DFT results

Formula  Symmetry  Functional  Frohlich mass (hole) [m_e]  Frohlich mass (electron) [m_e]
ordered In$_{0.5}$Al$_{0.5}$N  Pmc2$_{1}$  DFT-r2SCAN  1.5  0.21
SnPb$_{7}$Te$_{8}$  Fm$\bar{3}$m  DFT-r2SCAN  0.073  0.15
SnZnSbP  Cc  DFT-r2SCAN  0.27  0.055
ScAgSe$_{2}$  P2$_{1}$2$_{1}$2$_{1}$  DFT-r2SCAN  0.65  1.7
BaCu2Se2  Pnma  DFT-r2SCAN  0.62  0.23
BeAs$_{2}$  C2/c  DFT-r2SCAN  0.29  0.49
ZnAs2  P21/c  DFT-r2SCAN  0.40  0.15